| Formula | Space group | Case | Theory | Substitution energy [eV] |
|---|---|---|---|---|
| MgY2Zn3 | P-3m1 | Sr substituting for Y (site 3 of 3), 1 in 12 | HSE06 | 0.96 |
| LiSrP (lithium strontium phosphide) | P-6m2, No. 187 | point defect Lu_Sr, 1 out of 8 | r²SCAN+rVV10 | 0.73 |